In₆TeO₁₂ (space group R3̄), temperature: 300 / Boltzmann equation in r2SCAN / BTE-calculated mean phonon thermal conductivity κph at 300 K using the r²SCAN functional: 5.21 W/mK / κ_lat along the lowest-conductivity axis (T = 300 K, BTE, r²SCAN): 4.75 W/mK / κL,max/κL,min at 300 K (r2SCAN, BTE): 1.29 / mean fractional phonon linewidth at T = 300 K from r²SCAN Boltzmann transport calculations: 2.43 % / fraction of the phonon thermal conductivity carried by interband tunneling at 300 K (r2SCAN BTE): 9.57 %
NbReS4 (space group Pmma), temperature: 300 / r2SCAN+rVV10 / c-axis phonon thermal conductivity κph at T = 300 K (Boltzmann transport equation, r²SCAN meta-GGA): 70.06 W/mK
TaNb5InSb (space group Pmm2) / r²SCAN / heat of formation: -0.18 eV/atom
Cu₃ZrO₄ (space group C2/m) / r2SCAN+U / volume per atom: 13.1 A^3/atom
K₃BaHf₂W₂O₁₂ (space group P4̄m2) / G₀W₀@r2SCAN / reduction in band dispersion at EF by G₀W₀ corrections to r²SCAN: 6 % / G0W0 occupied bandwidth (r2SCAN starting point): 0.30 eV / quasiparticle renormalization factor Z at EF from G₀W₀ on top of r²SCAN: 0.58
AlTiSbO₆ (space group P4₂nm), temperature: 300 / r2SCAN+U / lattice thermal conductivity along the most conductive direction at 300 K (BTE, r2SCAN+U): 18.46 W/mK / average lattice thermal conductivity of the isotopically pure crystal at 300 K (BTE, r2SCAN+U): 17.24 W/mK / four-phonon contribution to the total scattering rate of heat-carrying phonons at 300 K (BTE, r2SCAN+U): 2.7 % / r2SCAN+U BTE phonon MFP at 50% thermal conductivity accumulation at 300 K: 69.9 nm / r2SCAN+U phonon thermal conductivity in the a direction at 300 K from Boltzmann transport theory: 16.44 W/mK / b-axis lattice thermal conductivity κl at T = 300 K from Boltzmann transport theory at the r²SCAN+U level: 16.44 W/mK
CrV₇O₁₂ (space group R3) / r²SCAN (remark: the magnetic order is undecided) / largest local moment: 2.26 Bohr magnetons / saturation magnetisation μ_0M_s: 0.41 T / absolute value of the spin polarization at EF: 100 % / energy advantage of parallel spin alignment over the best alternative arrangement: -24 meV per magnetic atom
KTlGa₂Te₃(010) (space group P2/m) / r2SCAN+rVV10 / surface energy: 0.38 J m-2
Ca₆Pd₃RhO₁₂ (space group P1̄) / r2SCAN with the gap of HSE06, with independent particles / Im(ñ) of the film at 193 nm: 1.14 / film RI at 193 nm: 2.46
ferrous molybdate (FeMoO₄) (space group P1̄), gap: own, wavelength: 633, thickness: 200 / r2SCAN+U with independent particles and r2SCAN+U's gap, at long wavelengths / n(0) (IPA): 2.61 / static birefringence Δn (IPA): 0.294
zinc-blende cobalt mononitride / HSE / calculated VBM–CBM gap: 0.00 eV
Sc₂Be₂Se (space group P6̄m2) / GGA-PBEsol / modulus of rigidity: 52 GPa / elastic modulus (E): 131 GPa
spinel manganese thiochromite / Boltzmann equation in the hybrid HSE06 / coherence fraction κC/κL at 300 K (HSE06, BTE): 1.70 % / HSE06 mean relative line width of the phonon modes at 300 K from the Peierls-Boltzmann equation: 0.56 %
Bi₅Ga₂O₅F₆ (space group P4/mmm) / r²SCAN / net magnetic moment μ: 0.00 μB/atom
CsRb2Ta3O6(BO3)2 (space group Amm2) / r²SCAN / net magnetic moment μ: 0.00 μB/atom
M'-type yttrium orthotantalate / r²SCAN / LTC in the direction of easiest heat flow at 300 K from the phonon Boltzmann equation at the r2SCAN level: 7.90 W/mK
V2O5 (space group Pnma), wavelength: 248, thickness: 2000, diameter: 80, bias: 5, gap: HSE06, bands: semilocal / HSE06, without spin-orbit coupling / calculated band gap energy Eg of the photodiode material: 3.56 eV
WBO₃ (space group R3̄c), temperature: 300 / Boltzmann equation in r2SCAN+U (remark: without scattering by spins) / κl,avg at T = 300 K from r²SCAN+U: 35.2 W/mK / lattice thermal conductivity along the least conductive direction at 300 K (BTE, r2SCAN+U): 33.56 W/mK / r2SCAN+U Boltzmann-transport phonon thermal conductivity anisotropy factor (highest/lowest direction) at T = 300 K: 1.07
Sc₃MnCo₄Ru₄Al₄ (space group P4̄3m) / r²SCAN / modulus of rigidity: 84 GPa / elastic modulus (E): 212 GPa
germanium(II) sulfide (GeS) (space group P2₁/m) / optB86b-vdW / mass per unit volume: 4.16 g/cc / energy above the convex hull of competing phases: 18 meV/atom; vs measured: GeS (amorphous): density 3.31 g/cm³
RuRh3In4 (space group R3) / r²SCAN / electrical resistivity due to phonon scattering at 300 K in the direction of highest conductivity (r²SCAN plus any spin-orbit coupling correction): 48.07 μΩ cm
TmBiO₃ (space group R3̄) / r²SCAN / heat of formation: -2.58 eV/atom
CaCoN (space group P4₂/mmc), temperature: 300 / r²SCAN / four-phonon contribution to the total scattering rate of heat-carrying phonons at 300 K (BTE, r2SCAN): 5.6 % / thermal-conductivity-weighted median phonon mean free path at 300 K from r2SCAN BTE calculations: 25.8 nm
B₈AsP (space group R3m) / r2SCAN+rVV10 / volume per atom: 9.7 A^3/atom
MgAl2SiP4 (space group I-4) / HSE / calculated lowest direct bandgap: 2.06 eV
cupric selenite (CuSeO₃) (space group Pbca) / r2SCAN+U / heat of formation: -0.88 eV/atom; vs measured: formation enthalpy -431.5 kJ/mol, or -0.8944 eV/atom (orthorhombic, 298 K)
NiPt₄S₅ (space group P4₂/mmc) / r²SCAN / volume per atom: 18.1 A^3/atom
CoPt (space group Pmma) / r²SCAN / mass per unit volume: 15.79 g/cc / energy above the convex hull of competing phases: 6 meV/atom / atomization energy per atom: 5.34 eV/atom / electronic DOS g(EF): 0.66 per eV per atom; vs measured: CoPt (P4/mmm): density 15.5 g/cm³
Pt₂B(110) (space group Pnnm) / r²SCAN / surface energy: 1.57 J m-2
potassium auride (KAu) (space group Fm3̄m) / r2SCAN+rVV10 / net magnetic moment μ: 0.00 μB/atom
L21 Cu₂HfAl(211) / GGA-PBEsol / surface energy: 2.03 J m-2
Cs3InV2O8 (space group P-3m1) / r²SCAN / volume per atom: 18.3 A^3/atom